Q: What does r2SCAN give for a (110)-oriented tetragonal pentatungsten trisilicide surface?
A: The E_vac − E_F is 4.8 eV.

Q: What does r2SCAN give for a (110)-oriented surface of Ta-Fe-Ga compound Ta₄FeGa (P4/mcc)?
A: The E_vac − E_F is 3.5 eV.

Task: estimate the r2SCAN+rVV10 result for the (010) surface of KBa2O (Cmme).
Answer: E_vac − E_F 2.2 eV

Q: What does PBEsol give for a (011)-oriented MnP-type tungsten phosphide surface (Pnma)?
A: The E_vac − E_F is 5.0 eV.

Task: estimate the r2SCAN result for a (151)-oriented surface of Sc₃Ge₇ (scandium germanide) (Cmmm).
Answer: E_vac − E_F 4.2 eV

Q: What does r2SCAN give for a (331)-oriented Heusler LiNi₂Ge surface (no spin)?
A: The E_vac − E_F is 3.8 eV.

Task: estimate the r2SCAN+rVV10 result for the (061) surface of Zr2CuGe4 (Cmcm).
Answer: E_vac − E_F 4.6 eV

Q: What does r2SCAN give for the (100) surface of Pr2CuSi2 (C2/m)?
A: The E_vac − E_F is 3.0 eV.

Q: What does r2SCAN+rVV10 give for the (010) surface of CoPd2Te2 (Ibam) (no spin)?
A: The E_vac − E_F is 4.6 eV.

Task: estimate the r2SCAN result for the (10-2) surface of Mn4Al11 (P-1).
Answer: E_vac − E_F 4.2 eV

Q: What does r2SCAN give for a (001)-oriented surface of Ti₄AlC₂ (titanium aluminum carbide) (Cmcm)?
A: The E_vac − E_F is 4.0 eV.

Q: What does r2SCAN give for the (103) surface of Y2Ge5 (Pmmn)?
A: The E_vac − E_F is 4.2 eV.

Task: estimate the r2SCAN result for a (010)-oriented surface of Mn₂Co₃Si (manganese cobalt silicide) (Cmmm).
Answer: E_vac − E_F 4.7 eV

Task: estimate the r2SCAN result for a (151)-oriented surface of Pd₅B (palladium boride) (C2/m).
Answer: E_vac − E_F 5.0 eV

Task: estimate the r2SCAN result for a (112)-oriented surface of PrNi₂As₂ (praseodymium nickel arsenide) (P4/nmm) (no spin).
Answer: E_vac − E_F 4.0 eV

Task: estimate the r2SCAN result for a (1̄11)-oriented surface of Fe₁₃Si₂ (iron silicide) (P1̄).
Answer: E_vac − E_F 4.2 eV

Task: estimate the r2SCAN result for a (112̄0)-oriented α-hafnium surface.
Answer: E_vac − E_F 3.1 eV
When Hf (P63/mmc) is measured, the work function is 3.9 eV (commercially pure, 0.2-3% Zr).

Q: What does r2SCAN give for a (112̄0)-oriented C14 MgCo₂ surface?
A: The E_vac − E_F is 4.0 eV.

Task: estimate the r2SCAN result for the (110) surface of FeGa (P4/mmm).
Answer: E_vac − E_F 4.5 eV

Task: estimate the r2SCAN result for a (101̄1)-oriented surface of ErFe₆Ge₆ (erbium iron germanide) (P6/mmm).
Answer: E_vac − E_F 4.6 eV

Task: estimate the r2SCAN result for a (0001)-oriented surface of Sc₃IrO₆ (scandium iridium oxide) (R3̄).
Answer: E_vac − E_F 5.1 eV

Task: estimate the r2SCAN result for a (011)-oriented surface of Ba₄BiS₂ (barium bismuth sulfide) (Cmcm).
Answer: E_vac − E_F 2.1 eV

Task: estimate the r2SCAN result for a (112̄0)-oriented surface of Fe-Co-Ga compound FeCo₄Ga (P3m1).
Answer: E_vac − E_F 4.9 eV

Task: estimate the r2SCAN result for the (010) surface of MnPdO4 (Cmmm).
Answer: E_vac − E_F 7.3 eV